1. 4H-SiC, Cr-for-C substitution, neutral defect with 2 unpaired electrons at the C k site of the 4H polytype, off-site Cr after relaxation (similar to a vacancy–interstitial pair): HSE06 (remark: from a small supercell, whose images affect the defect strongly) distance r(Cr–Si) to the 3 nearest Si atoms adjacent to Cr or to its site before relaxation 2.13 Å, Cr–Si stretching force constant for the 3 nearest Si atoms among the neighbors of Cr and of its initial site 15.7 eV/Å², interatomic distance between Cr and the closest of the carbon atoms neighboring it or its unrelaxed position 2.24 Å, radial force constant for the shortest Cr–C contact (counting C atoms neighbouring Cr or its unrelaxed site) 5.0 eV/Å², interatomic distance from Cr to each of its 2nd to 3rd nearest C among the neighbours of Cr and of its original site 2.29 Å, Cr–C stretching force constant for the 2nd to 3rd nearest C atoms among the neighbors of Cr and of its initial site 3.4 eV/Å²